Computed values

Crystal  Space group  Method  Remark  Energy relative to the composition-weighted average of Ge3Si3N8 and Zr3Si3N8 in their Pm forms [meV per atom]
ZrGe2Si3N8  Pm  PET-MAD-S 1.6 (machine-learned potential)  doubtful: the cell and its end members may not have kept one structure  49.12
Zr2GeSi3N8  Pm  MACE-MPA-0 (machine-learned potential)  doubtful: the cell and its end members may not have kept one structure  11.28